DFT results

At the HSEsol level, Cs2MoI3Br3 (#164) ((0001)-plane biaxial strain: -2%) shows a maximum atom-resolved spin moment of 1.807 μ_B.